DFT results

Formula & Symmetry & Theory & Mean distance from Si to its 6 nearest neighbours [Å] \\
\hline
Ti6Si3N2 & C2/m & DFT-r2SCAN & 2.628 \\